When the reaction SiH4(g) + H* → SiH3* + H2(g) (exchange with a surface group; the molecule's Si atom gives one of its own H atoms to the leaving group, and takes the surface's) at a surface Si atom on H-terminated Si(001)-(2×1) under +1.5% biaxial strain (surface supercell of 2.44 nm²) is calculated with transition-state theory on HSE06-D3(BJ)//r2SCAN+rVV10 (remark: not checked against measurements), the log10 r (r in s⁻¹ per free site), from the gas phase at 1 Torr and 400 °C is -10.9, the log10 r (r in s⁻¹ per free site), from the gas phase at 1 Torr and 600 °C is -7.1, the log10 r (r in s⁻¹ per free site), from the gas phase at 1 Torr and 800 °C is -4.6, the log10 r (r in s⁻¹ per free site), from the gas phase at 1 Torr and 1000 °C is -2.9, the base-10 logarithm of the rate constant (s⁻¹) at 400 °C, with the adsorbed state as the initial state is -4.1 and the base-10 logarithm of the rate constant (s⁻¹) at 600 °C, with the adsorbed state as the initial state is 0.0.